DFT results

Cu2GaBSe4 (space group I-4), (110) surface by r²SCAN+rVV10 → γ_surf 0.5 J/m^2
Sc4PSe3 (space group Cmmm), wavelength: 633, thickness: 10 by GGA-PBEsol → mean absorption cross section per unit volume of a small sphere in water at wavelengths from 400 to 700 nm 16.9 μm² per μm³, mean absorption cross section per unit volume of a small sphere in water at wavelengths from 700 to 1350 nm 15.9 μm² per μm³, mean imaginary relative permittivity ε″ due to interband transitions in the 800–2500 nm range 15.0
Fe3CoGa (space group R-3m) by r2SCAN meta-GGA → density 8.33 g/cc, energy above the convex hull of competing phases 38 meV/atom, E_coh per atom 4.45 eV atom⁻¹, electronic density of states at the Fermi level N(EF) 0.58 per eV per atom
NaO3 (space group Imm2) by r²SCAN+U, Reuss's bound at 300 K → bulk modulus at 300 K (Reuss average, r2SCAN+U) 21.5 GPa